r²SCAN run on FrPbF3 [No. 161] finished: lattice parameter a = 6.894 Å, lattice parameter c = 16.52 Å
PBEsol run on MnFe2Co, slab cut parallel to the (11-20) plane, about 7 Å thick (remark: doubtful) finished: lattice parameter a = 4.226 Å, b-axis lattice constant = 7.765 Å, nearest-neighbor distance averaged over all atoms = 2.346 Å, geometric thickness (center to center of the outermost atoms) = 6.113 Å
r²SCAN run on CaY2HfAs4 [P2/m], La substituting for Ca, 1 in 4 finished: lattice parameter a = 7.006 Å, b-axis lattice constant = 4.056 Å, lattice parameter c = 7.079 Å, average nearest-neighbor distance at the 6-coordinate dopant site = 2.937 Å, per-atom volume change ΔV/V0 = 1.019 %
r²SCAN run on Pb7S6Te [No. 166], Te-site Se, 1 in 4 finished: lattice parameter a = 4.272 Å, lattice parameter c = 73.21 Å, average nearest-neighbor distance at the 6-coordinate dopant site = 3.111 Å, per-atom volume change ΔV/V0 = -0.590 %
r²SCAN run on RaCd2P2 [No. 164], P-site S, 1 in 12 finished: lattice parameter a = 4.490 Å, lattice parameter c = 7.751 Å, average nearest-neighbor distance at the 4-coordinate dopant site = 2.843 Å, per-atom volume change ΔV/V0 = 0.997 %
r²SCAN run on Au4Cu [No. 139], Au-site Pt (next to 8 Au and 4 Cu), 1 in 20 finished: lattice parameter a = 2.873 Å, lattice parameter c = 19.65 Å, average nearest-neighbor distance at the 12-coordinate dopant site = 2.802 Å, per-atom volume change ΔV/V0 = -0.711 %
r²SCAN run on BaSrBi [No. 129] finished: lattice parameter a = 5.200 Å, lattice parameter c = 9.498 Å, density ρ = 5.612 g/cm3, nearest-neighbor distance averaged over all atoms = 3.598 Å, average distance from Sr to its 8 nearest neighbors = 3.620 Å
r²SCAN run on L12 TiPd3 [No. 221], Ti-site W, 1 in 8 finished: lattice parameter a = 3.896 Å, average nearest-neighbor distance at the 12-coordinate dopant site = 2.745 Å, per-atom volume change ΔV/V0 = 0.212 %
r²SCAN run on La3Cu3Sb4 [No. 220], La-site Ba, 1 in 12 finished: lattice parameter a = 9.933 Å, average nearest-neighbor distance at the 12-coordinate dopant site = 3.367 Å, per-atom volume change ΔV/V0 = 1.359 %
r²SCAN run on rhombohedral barium bismuthate, Bi-site Li (site 1 of 2), 1 in 6 finished: lattice parameter a = 6.050 Å, lattice parameter c = 14.87 Å, average nearest-neighbor distance at the 6-coordinate dopant site = 2.211 Å, per-atom volume change ΔV/V0 = -5.245 %
r²SCAN run on cadmium cyanamide [No. 166], Cd-site Ru, 1 in 8 finished: lattice parameter a = 3.503 Å, lattice parameter c = 14.46 Å, average nearest-neighbor distance at the 6-coordinate dopant site = 2.172 Å, per-atom volume change ΔV/V0 = -3.076 %
r²SCAN run on TaNbCo3Al3 [P4mm], Ni substituting for Co (next to 4 Al, 4 Co and 4 Ta), 1 in 12 finished: lattice parameter a = 3.859 Å, lattice parameter c = 7.559 Å, average nearest-neighbor distance at the 12-coordinate dopant site = 2.682 Å, per-atom volume change ΔV/V0 = -0.016 %
r²SCAN run on FeSi-type ruthenium monosilicide, Ru-site Pt, 1 in 16 finished: lattice parameter a = 4.717 Å, average nearest-neighbor distance at the 13-coordinate dopant site = 2.726 Å, per-atom volume change ΔV/V0 = 0.571 %
r²SCAN run on Ba2PdCuN [No. 123], N-site C, 1 in 6 finished: lattice parameter a = 5.683 Å, lattice parameter c = 3.672 Å, average nearest-neighbor distance at the 2-coordinate dopant site = 1.838 Å, per-atom volume change ΔV/V0 = 0.707 %
r²SCAN run on AlB2-type titanium diboride [No. 191], Ti-site In, 1 in 8 finished: lattice parameter a = 3.034 Å, lattice parameter c = 3.325 Å, average nearest-neighbor distance at the 12-coordinate dopant site = 2.475 Å, per-atom volume change ΔV/V0 = 3.808 %
r²SCAN run on Pd5PbBi [No. 123] finished: lattice parameter a = 4.054 Å, lattice parameter c = 7.913 Å, density ρ = 12.11 g/cm3, nearest-neighbor distance averaged over all atoms = 2.803 Å, average distance from Bi to its 8 nearest neighbors = 2.778 Å
r²SCAN run on A15 Nb3Si [Pm-3n], Mn substituting for Si, 25% Mn finished: lattice parameter a = 5.091 Å, average nearest-neighbor distance at the 12-coordinate dopant site = 2.853 Å, per-atom volume change ΔV/V0 = -0.427 %
r²SCAN run on Co3CdN [No. 221], N-site C, 1 in 7 finished: lattice parameter a = 3.832 Å, average nearest-neighbor distance at the 6-coordinate dopant site = 1.925 Å, per-atom volume change ΔV/V0 = 0.874 %
r²SCAN run on LaAu2GaSn [No. 129] finished: lattice parameter a = 4.578 Å, lattice parameter c = 10.76 Å, density ρ = 10.62 g/cm3, nearest-neighbor distance averaged over all atoms = 2.808 Å, shortest interatomic contact = 2.583 Å
r²SCAN run on V3Fe [No. 223], Fe-site Cr, 1 in 8 finished: lattice parameter a = 4.623 Å, average nearest-neighbor distance at the 12-coordinate dopant site = 2.595 Å, per-atom volume change ΔV/V0 = 0.551 %
PBEsol run on RhPdNiAl [No. 216] finished: lattice parameter a = 5.915 Å, density ρ = 9.470 g/cm3, nearest-neighbor distance averaged over all atoms = 2.561 Å, shortest interatomic contact = 2.561 Å
r²SCAN run on Zr4TiC5 [C2/m], Hf substituting for Zr (site 1 of 2), 1 in 12 finished: lattice parameter a = 5.685 Å, b-axis lattice constant = 3.282 Å, lattice parameter c = 13.49 Å, average nearest-neighbor distance at the 6-coordinate dopant site = 2.320 Å, per-atom volume change ΔV/V0 = -0.311 %
r²SCAN run on Sc2Zn2Si [C2/m] finished: lattice parameter a = 4.179 Å, b-axis lattice constant = 12.98 Å, lattice parameter c = 3.135 Å, density ρ = 4.858 g/cm3, nearest-neighbor distance averaged over all atoms = 2.641 Å, average distance from Si to its 2 nearest neighbors = 2.597 Å
PBEsol run on BaRh2In, (10-10) film, about 12 Å thick (on the ordered crystal's own axes) finished: lattice parameter a = 4.611 Å, b-axis lattice constant = 10.91 Å, nearest-neighbor distance averaged over all atoms = 2.657 Å, geometric thickness (center to center of the outermost atoms) = 10.87 Å